Simulation summary

Crystal	Space group	Theory	Result
Sr3AlSbO7	I4mm	r2SCAN meta-GGA	energy above the hull (EAH) 50 meV/atom; cohesive energy 5.39 eV atom⁻¹; calculated density 5.52 g/cm^3; ΔE_f with SOC -2.770 eV atom⁻¹
Y3MgRhPt2Zn2	Amm2, #38	r2SCAN meta-GGA	occupation n_3d per Zn atom 10; barycentre of the filled part of the Zn 3d band referenced to the Fermi energy -7.24 eV
Na2CdPdF6	P21/c, #14	r2SCAN meta-GGA	energy above the hull (EAH) 66 meV/atom; cohesive energy 3.58 eV atom⁻¹; calculated density 4.39 g/cm^3
Sc6RuGe2	P-62m, #189	r2SCAN meta-GGA	closest Sc–Ru contact distance 2.69 Å; closest Sc–Ge contact distance 2.79 Å